First-principles data

Calculations on TlAm2Cl6 (P-31m) with DFT-HSE06 yield a calculated band gap of 0.00 eV.
Calculations on BaAu2GeSe2S2 (C2) with r²SCAN+rVV10 yield an electron effective mass me* at 4° from c of 0.35 m_e, an electron eff. mass (4° off the (100) normal) of 0.41 m_e and a me* along b of 0.45 m_e.
With DFT-r2SCAN, we obtain for Mg3CuAg2 (P4/mmm) an avg. Bader charge (Mg) of 1.55 e, an avg. Bader charge (Cu) of -1.63 e and an avg. Bader charge (Ag) of -1.51 e.
Calculations on NaPbCrCl6 (P-31c) with r²SCAN+U+rVV10 yield a magnetization M of 0.33 μB per atom.
Calculations on C5H5ClCuN2O3 (C2/c) with r²SCAN+rVV10 yield a second-order elastic constant C44 of 9.5 GPa, a second-order elastic constant C55 of 13.3 GPa, a second-order elastic constant C66 of 4.2 GPa, a second-order elastic constant C15 of 0.6 GPa, a second-order elastic constant C25 of 2.7 GPa and a second-order elastic constant C35 of -29.8 GPa.
Calculations on Sr3CdRhO6 (R-3c) with DFT-r2SCAN yield an average volume of strontium atoms by Bader partitioning of 16.1 Å3, an average volume of cadmium atoms by Bader partitioning of 15.8 Å3, an average volume of rhodium atoms by Bader partitioning of 10.5 Å3 and an average volume of oxygen atoms by Bader partitioning of 13.4 Å3.
With DFT-r2SCAN, we obtain for TlPdRhF6 (P312) a mean atomic spin moment of palladium including its induced spin density of 2 μB.
With DFT-HSE06, we obtain for Cs2Ni2Mo3O12 (P213) a calculated band gap of 5.10 eV.
With DFT-r2SCAN, we obtain for Li14MgSi4 (I-42d) a dNN(Li–Si) of 2.61 Å, a nearest-neighbour Li–Li distance of 2.64 Å and a dNN(Li–Mg) of 2.84 Å.
With DFT-r2SCAN, we obtain for EuZn (Pm-3m) a reflectance at 450 nm of 48 %, a reflectance at 550 nm of 46 %, a reflectance at 633 nm of 51 % and a reflectance at 650 nm of 53 %.
With r²SCAN+rVV10, we obtain for C20H20MnN2O8 (P-1) a second-order elastic constant C44 of 18.4 GPa, a second-order elastic constant C55 of 10.9 GPa, a second-order elastic constant C66 of 8.4 GPa, a second-order elastic constant C14 of 1.1 GPa, a second-order elastic constant C15 of -0.3 GPa and a second-order elastic constant C16 of 0.4 GPa.
With r²SCAN+rVV10 shifted to the HSE06 gap, we obtain for K2NpPu2S6 (C2/m) a calculated absorption threshold measured from the band-gap energy of 0.09 eV, a photon energy at which the direct absorption coefficient reaches 10 μm⁻¹ of 2.20 eV and a limiting efficiency of a 0.5-micrometre-thick solar cell based on the direct absorption spectrum of 21.6 %.
Calculations on RbK2Rh3F12 (R-3m) with r²SCAN shifted to the HSE06 gap yield a n∞ of 1.66, an electronic part of the relative permittivity (εel) of 2.76, a n at 589 nm of 1.71, a zero-frequency electronic birefringence Δn(0) of 0.060, a Δn at 589 nm of 0.100 and a constringence of 16.
With DFT-r2SCAN, we obtain for Hf2V2C3 (C2/m) a density of states at the Fermi energy of 0.37 per eV per atom.
Calculations on cubic double perovskite barium magnesium tungstate with DFT-HSE06 yield a calculated band gap of 4.34 eV.
With DFT-r2SCAN, we obtain for K2MgB4N4H20 (I41/a) a me* (DOS) of 1.1 m_e, a conduction band effective density of states Nc at 300 K of 2.8e+19 cm^-3, an energy distance from the lowest conduction band to the next of 0.95 eV, an effective mass of a hole (m*h) of 6.6 m_e, a hole DOS mass mdh of 11 m_e and a valence-band effective DOS at 300 K of 9.7e+20 cm^-3.